optB88-vdW//rev-vdW-DF2 run on the reaction Ni(CH2CHCH2)Cp(g) + SiH3N(CH3)2(g) → NiSi(s) + 8/5 CpH(g) + CH3NCH2(g) + 11/5 H2(g) (remark: this method missed its lab check, putting depositions too far uphill) finished: E_elec(products) − E_elec(reactants) = 0.20 eV, free energy change of the reaction at 200 °C, 1 bar of each gas = -1.75 eV, free energy change of the reaction at 300 °C, 1 bar of each gas = -2.09 eV, free energy change of the reaction at 400 °C, 1 bar of each gas = -2.43 eV